Computed values

bare amorphous HfO2, reaction Ru(PhEt)(Et-chd) → Ru(PhEt)* + Et-chd (Ru(PhEt)(Et-chd) = (1-ethyl-1,4-cyclohexadiene)(ethylbenzene)ruthenium), 1.19 nm² cell, gas at 10 Pa by transition-state theory on ωB97M-V//r²SCAN+rVV10 (remark: r2SCAN+rVV10 missed its lab check on sticking probabilities; a lower path may exist; crowded by its periodic images; one patch of a glass that a learned potential made) -> base-10 logarithm of the per-site net rate in s⁻¹ at 150 °C, assuming no competing reactions -4.1, base-10 logarithm of the per-site net rate in s⁻¹ at 250 °C, assuming no competing reactions -0.4, base-10 logarithm of the per-site net rate in s⁻¹ at 350 °C, assuming no competing reactions 1.5, base-10 logarithm of the per-site net rate in s⁻¹ at 450 °C, assuming no competing reactions 1.5
Si(100)-(2×1), with one H on each dimer atom, reaction SnCl4 → SnCl3* + Cl*, 1.18 nm² cell, gas at 10 Pa by transition-state theory on HSE06-D3(BJ)//r²SCAN+rVV10 (remark: r2SCAN+rVV10 missed its lab check on sticking probabilities; an approximate top, which may be no true saddle; the product can fall back, so it assumes a further step that takes 1 s; with estimated vibrations) -> base-10 logarithm of the per-site net rate in s⁻¹ at 150 °C, assuming no competing reactions -8.7, base-10 logarithm of the per-site net rate in s⁻¹ at 250 °C, assuming no competing reactions -6.9, base-10 logarithm of the per-site net rate in s⁻¹ at 350 °C, assuming no competing reactions -5.7, base-10 logarithm of the per-site net rate in s⁻¹ at 450 °C, assuming no competing reactions -5.5
Mo native oxide, modeled as a-MoO3 with 4.1 OH/nm², reaction [C5H4N]H* + Ru(EtCp)2 → [C5H4N]Ru(EtCp)* + EtCpH (Ru(EtCp)2 = bis(ethylcyclopentadienyl)ruthenium) at a full inhibitor layer of pyridine (bound by pyridine → C5H4N* + H*; 2.0 per nm²), less one molecule per cell,, supercell area 1.46 nm², p_gas = 10 Pa by transition-state theory on r²SCAN+rVV10 (remark: not checked against measurements; a structure isn't fully relaxed; from a constrained structure, not a true saddle; one patch of a glass that a learned potential made; the separated products may be too high; with estimated vibrations) -> base-10 logarithm of the per-site net rate in s⁻¹ at 150 °C, assuming no competing reactions -27.3, base-10 logarithm of the per-site net rate in s⁻¹ at 250 °C, assuming no competing reactions -22.3, base-10 logarithm of the per-site net rate in s⁻¹ at 350 °C, assuming no competing reactions -18.9
rutile SnO2(110) terminated by 4.7 terminal and 4.7 bridging OH groups per nm², reaction O-H* + Ru(EtCp)2 → O-Ru(EtCp)* + EtCpH (Ru(EtCp)2 = bis(ethylcyclopentadienyl)ruthenium) at a full inhibitor layer of (dimethylamino)trimethylsilane (bound by SiMe3(NMe2) + H* → SiC3H9* + C2H7N; 2.3 per nm²), supercell area 1.29 nm², p_gas = 10 Pa by transition-state theory on optB88-vdW//r²SCAN+rVV10 (remark: not checked against measurements; from a constrained structure, not a true saddle; its electronic state is in doubt; sensitive to the slab's thickness; the final products' energy is unknown; with estimated vibrations) -> base-10 logarithm of the per-site net rate in s⁻¹ at 150 °C, assuming no competing reactions -58.3, base-10 logarithm of the per-site net rate in s⁻¹ at 250 °C, assuming no competing reactions -47.2, base-10 logarithm of the per-site net rate in s⁻¹ at 350 °C, assuming no competing reactions -39.6
bare (110) face of molybdenum, reaction C3H8N* + H2 → NMe3 + H* at a full inhibitor layer of trimethylamine (bound by NMe3 → C3H8N* + ½ H2; 3.3 per nm²), supercell area 1.54 nm², p_gas = 10 Pa by transition-state theory on optB88-vdW//r²SCAN+rVV10 (remark: r2SCAN+rVV10 missed its lab check on layers' densities and losses; the loss may only thin the layer; the saddle may be that of another motion) -> base-10 logarithm of the per-site net rate in s⁻¹ at 150 °C, assuming no competing reactions -6.1, base-10 logarithm of the per-site net rate in s⁻¹ at 250 °C, assuming no competing reactions -2.3, base-10 logarithm of the per-site net rate in s⁻¹ at 350 °C, assuming no competing reactions 0.2, base-10 logarithm of the per-site net rate in s⁻¹ at 450 °C, assuming no competing reactions 1.4
amorphous Al2O3 with 7.2 OH per nm², reaction O-H* + MoO2(acac)2 → O-MoO2(acac)* + Hacac (MoO2(acac)2 = bis(acetylacetonato)dioxomolybdenum) at a full inhibitor layer of bis(dimethylamino)dimethylsilane (bound by SiMe2(NMe2)2 + H* → SiC4H12N* + C2H7N; 1.8 per nm²), 1.11 nm² cell, gas at 10 Pa by transition-state theory on rev-vdW-DF2//r²SCAN+rVV10 (remark: not checked against measurements; a higher saddle may lie on the way; an unconfirmed saddle; crowded by its periodic images; one patch of a glass that a learned potential made; the slab has a lower form; with estimated vibrations) -> base-10 logarithm of the per-site net rate in s⁻¹ at 150 °C, assuming no competing reactions -8.7, base-10 logarithm of the per-site net rate in s⁻¹ at 250 °C, assuming no competing reactions -8.0, base-10 logarithm of the per-site net rate in s⁻¹ at 350 °C, assuming no competing reactions -7.4
β-Si3N4(0001) covered with Cl (6.0 nm⁻²) and NH (6.0 nm⁻²), reaction Ru(tmm)(CO)3 → Ru(tmm)(CO)2* + CO (Ru(tmm)(CO)3 = tricarbonyl(trimethylenemethane)ruthenium), supercell area 1.50 nm², p_gas = 10 Pa by transition-state theory on optB88-vdW//r²SCAN+rVV10 (remark: r2SCAN+rVV10 missed its lab check on sticking probabilities) -> base-10 logarithm of the per-site net rate in s⁻¹ at 150 °C, assuming no competing reactions -14.9, base-10 logarithm of the per-site net rate in s⁻¹ at 250 °C, assuming no competing reactions -11.9, base-10 logarithm of the per-site net rate in s⁻¹ at 350 °C, assuming no competing reactions -9.8, base-10 logarithm of the per-site net rate in s⁻¹ at 450 °C, assuming no competing reactions -8.3
clean TiN(100) surface, reaction RuCpEt(CO)2 → Ru(C5H5)(CO)2* + Et* (RuCpEt(CO)2 = dicarbonyl(cyclopentadienyl)(ethyl)ruthenium) at a full inhibitor layer of acetic acid (bound by AcOH → C2H3O2* + ½ H2; 5.6 per nm²), less one molecule per cell,, supercell area 1.78 nm², p_gas = 10 Pa by transition-state theory on r²SCAN+rVV10 (remark: not checked against measurements; the product can fall back, so it assumes a further step that takes 1 s; with estimated vibrations) -> base-10 logarithm of the per-site net rate in s⁻¹ at 150 °C, assuming no competing reactions -9.5, base-10 logarithm of the per-site net rate in s⁻¹ at 250 °C, assuming no competing reactions -10.4, base-10 logarithm of the per-site net rate in s⁻¹ at 350 °C, assuming no competing reactions -11.1
bare (100) face of copper, reaction C4H9S* → C4H8 + SH* at a full inhibitor layer of butanethiol (bound by BuSH → C4H9S* + ½ H2; 5.9 per nm²), lateral cell area: 1.01 nm² by transition-state theory on r²SCAN+rVV10 (remark: this method missed its lab check on layers' densities and losses; the loss may only thin the layer; with estimated vibrations) -> base-10 logarithm of the per-site net rate in s⁻¹ at 150 °C, assuming no competing reactions -4.5, base-10 logarithm of the per-site net rate in s⁻¹ at 250 °C, assuming no competing reactions -1.1, base-10 logarithm of the per-site net rate in s⁻¹ at 350 °C, assuming no competing reactions 1.2, base-10 logarithm of the per-site net rate in s⁻¹ at 450 °C, assuming no competing reactions 2.9
tungsten (110) surface with an ordered (2×1) oxygen adlayer in three-fold hollows at half-monolayer coverage, reaction Ru(EtCp)2 → C14H17Ru* + H* (by C-H scission, on the surface's metal atoms; Ru(EtCp)2 = bis(ethylcyclopentadienyl)ruthenium) at a full inhibitor layer of (dimethylamino)trimethylsilane (bound by SiMe3(NMe2) → SiC3H9* + C2H6N*; 1.2 per nm²), less one molecule per cell,, supercell area 1.70 nm², p_gas = 10 Pa by transition-state theory on r²SCAN+rVV10 (remark: not checked against measurements; assumes that the H is carried off; with estimated vibrations) -> base-10 logarithm of the per-site net rate in s⁻¹ at 150 °C, assuming no competing reactions 4.1, base-10 logarithm of the per-site net rate in s⁻¹ at 250 °C, assuming no competing reactions 3.5, base-10 logarithm of the per-site net rate in s⁻¹ at 350 °C, assuming no competing reactions 2.9
a-SiO2 slab with 4.1 surface OH per nm², reaction RuCpEt(CO)2 → Ru(C5H5)Et(CO)* + CO (RuCpEt(CO)2 = dicarbonyl(cyclopentadienyl)(ethyl)ruthenium) at a full inhibitor layer of acetic acid (bound by AcOH + OH* → C2H3O2* + H2O; 3.4 per nm²), supercell area 1.45 nm², p_gas = 10 Pa by transition-state theory on ωB97M-V//r²SCAN+rVV10 (remark: not checked against measurements; an unconfirmed saddle; one patch of a glass that a learned potential made; the separated products may be too high; the slab has a lower form; with estimated vibrations) -> base-10 logarithm of the per-site net rate in s⁻¹ at 150 °C, assuming no competing reactions -16.2, base-10 logarithm of the per-site net rate in s⁻¹ at 250 °C, assuming no competing reactions -13.3, base-10 logarithm of the per-site net rate in s⁻¹ at 350 °C, assuming no competing reactions -11.3
amorphous WO3, OH coverage 4.1 nm⁻² (native WOx model), reaction O-H* + Mo(PhEt)2 → O-Mo(PhEt)(PhEt·H)* (Mo(PhEt)2 = bis(ethylbenzene)molybdenum), supercell area 1.46 nm², p_gas = 10 Pa by transition-state theory on rev-vdW-DF2//r²SCAN+rVV10 (remark: this method missed its lab check on sticking probabilities; a lower path may exist; a spin crossing wasn't calculated; an electron probably moves on adsorption; one patch of a glass that a learned potential made; the adsorbed molecule is an ion; the path runs on past a lower product; the path was followed in a higher electronic state; the product can fall back, so it assumes a further step that takes 1 s; with estimated vibrations) -> base-10 logarithm of the per-site net rate in s⁻¹ at 150 °C, assuming no competing reactions -8.9, base-10 logarithm of the per-site net rate in s⁻¹ at 250 °C, assuming no competing reactions -9.1, base-10 logarithm of the per-site net rate in s⁻¹ at 350 °C, assuming no competing reactions -10.2, base-10 logarithm of the per-site net rate in s⁻¹ at 450 °C, assuming no competing reactions -11.1
Si0.5Ge0.5(100), with OH on each dimer's Si and H on its Ge, on alternate sides of the row, reaction O-H* + Ru(tmm)(CO)3 → O-Ru(CO)3(tmm·H)* (Ru(tmm)(CO)3 = tricarbonyl(trimethylenemethane)ruthenium), 1.22 nm² cell, gas at 10 Pa by transition-state theory on ωB97M-V//r²SCAN+rVV10 (remark: r2SCAN+rVV10 missed its lab check on sticking probabilities; a lower path may exist; one random arrangement of the alloy; the product can fall back, so it assumes a further step that takes 1 s; the saddle covers only part of the step; the saddle may be that of another motion) -> base-10 logarithm of the per-site net rate in s⁻¹ at 150 °C, assuming no competing reactions -9.1, base-10 logarithm of the per-site net rate in s⁻¹ at 250 °C, assuming no competing reactions -8.1, base-10 logarithm of the per-site net rate in s⁻¹ at 350 °C, assuming no competing reactions -9.0, base-10 logarithm of the per-site net rate in s⁻¹ at 450 °C, assuming no competing reactions -9.7
hydroxylated monoclinic ZrO2(-111) with 4.5 bridging OH nm⁻², reaction Mo(cht)(CO)3 → Mo(cht)(CO)2* + CO (Mo(cht)(CO)3 = tricarbonyl(cycloheptatriene)molybdenum), supercell area 1.33 nm², p_gas = 10 Pa by transition-state theory on HSE06-D3(BJ)//r²SCAN+rVV10 (remark: r2SCAN+rVV10 missed its lab check on sticking probabilities; a lower, reacted state exists; includes a rearrangement of the surface; the saddle may be that of another motion; with estimated vibrations) -> base-10 logarithm of the per-site net rate in s⁻¹ at 150 °C, assuming no competing reactions -10.9, base-10 logarithm of the per-site net rate in s⁻¹ at 250 °C, assuming no competing reactions -9.2, base-10 logarithm of the per-site net rate in s⁻¹ at 350 °C, assuming no competing reactions -8.0, base-10 logarithm of the per-site net rate in s⁻¹ at 450 °C, assuming no competing reactions -7.2
bare (0001) face of cobalt, reaction [C4H7O]* + MoCl5 → Cl* + [C4H7O]MoCl4* at a full inhibitor layer of butanal (bound by butanal → C4H7O* + ½ H2; 6.1 per nm²), supercell area 1.47 nm², p_gas = 10 Pa by transition-state theory on r²SCAN+rVV10 (remark: not checked against measurements; a structure isn't fully relaxed; an upper limit; from a constrained structure, not a true saddle; the adsorbed precursor is ionized, so this holds only at about one per cell; the final products' energy is unknown; the top may be a constrained point on the way into the layer; the true top may be higher; with estimated vibrations) -> base-10 logarithm of the per-site net rate in s⁻¹ at 250 °C, assuming no competing reactions -22.2, base-10 logarithm of the per-site net rate in s⁻¹ at 400 °C, assuming no competing reactions -17.5, base-10 logarithm of the per-site net rate in s⁻¹ at 550 °C, assuming no competing reactions -14.4
bare (0001) face of ruthenium, reaction [C8H20NSi]* + Hf(NMe2)4 → NMe2* + [C8H20NSi]Hf(NMe2)3* (Hf(NMe2)4 = tetrakis(dimethylamido)hafnium) at a full inhibitor layer of butyl(dimethylamino)dimethylsilane (bound by SiMe2(nBu)(NMe2) → SiC8H20N* + ½ H2; 1.9 per nm²), less one molecule per cell,, supercell area 1.57 nm², p_gas = 10 Pa by transition-state theory on rev-vdW-DF2//r²SCAN+rVV10 (remark: not checked against measurements; from a constrained structure, not a true saddle; the product can fall back, so it assumes a further step that takes 1 s; with estimated vibrations) -> base-10 logarithm of the per-site net rate in s⁻¹ at 150 °C, assuming no competing reactions -17.6, base-10 logarithm of the per-site net rate in s⁻¹ at 250 °C, assuming no competing reactions -15.9, base-10 logarithm of the per-site net rate in s⁻¹ at 350 °C, assuming no competing reactions -16.6